Calculated properties

Q: What does r2SCAN give for CsAlF<sub>4</sub>·2H<sub>2</sub>O [C2/c]?
A: The V/N is 12 Å³/atom.

Q: What does r2SCAN give for AgF<sub>6</sub>K<sub>2</sub>Mg [P4/mmm]?
A: The V/N is 15 Å³/atom.

Task: estimate the r2SCAN result for K<sub>2</sub>Pd<sub>3</sub>Tl [R-3m].
Answer: V/N 22 Å³/atom

Task: estimate the r2SCAN+U+rVV10 result for K3NaMn2Cl9 [P-3m1].
Answer: V/N 25 Å³/atom

Q: What does r2SCAN give for CaAgF5 [P-1]?
A: The V/N is 16 Å³/atom.

Task: estimate the r2SCAN result for GaNSiY<sub>4</sub> [Cmcm].
Answer: V/N 23 Å³/atom

Q: What does r2SCAN give for ordered Cd<sub>0.5</sub>Zn<sub>0.5</sub>O [P3m1]?
A: The V/N is 14 Å³/atom.

Q: What does r2SCAN give for Ba<sub>5</sub>Ge<sub>4</sub> [C2/m]?
A: The V/N is 35 Å³/atom.